First-principles data

compound  space group  case  functional  result
orthorhombic ScSeO  Cmce  -  DFT-LDA  theoretical band gap 0.00 eV
Hf3GeO8  Pmmm  -  HSE06 hybrid DFT  E_f -3.04 eV/atom
trigonal InAl2As2Sb  P3m1  -  SevenNet-0 (machine-learned potential)  mean atomic volume 27.7 Å³/atom
V2Tl  I4/mmm  on the lattice of Nb2Tl  MS1  near-Fermi-level density of states (DOS, window half-width ≈ 0.2 eV) 0.885 states/eV per atom; average Fermi velocity 3.059 10⁵ m/s
tetragonal Ca4AsSe2Cl  I4/mmm  -  r2SCAN meta-GGA  direction-averaged optical dielectric constant 5.337; n_avg (long-wavelength limit, mean over directions) 2.310
hafnium lead carbide MAX phase  -  under biaxial strain of +1.5% in the (0001) plane  r2SCAN meta-GGA  near-Fermi-level density of states (DOS, window half-width ≈ 0.2 eV) 0.371 states/eV per atom; strain energy per atom 7.408 meV/atom; avg. in-plane stress (+ = tension) 4.329 GPa
trigonal Nb3RuN4  P-3m1  -  HSE06 hybrid DFT  E_f -0.73 eV/atom
tetragonal hafnium ditelluride  I4/mmm  -  rVV10  mean atomic volume 27.2 Å³/atom
NiAu7  Fm-3m  -  r2SCAN meta-GGA  near-Fermi-level density of states (DOS, window half-width ≈ 0.2 eV) 0.362 states/eV per atom
In2Ga2P3Sb  R3m  -  PET-OMAD-S (machine-learned potential)  C44 27.86 GPa; νH 0.285; Vickers hardness HV from an empirical formula 4.706 GPa; isotropic aggregate VP 4.608 km s⁻¹; polycrystalline shear wave velocity 2.525 km s⁻¹; Debye temperature from elastic wave velocities 287.4 K
trigonal ZrTiSnS6  P3m1  -  PET-OMAD-S+D3(BJ) (machine-learned potential)  C44 19.13 GPa; νH 0.232
monoclinic ordered Ga0.75Al0.25P  Cm  -  HSE06 hybrid DFT  theoretical band gap 1.41 eV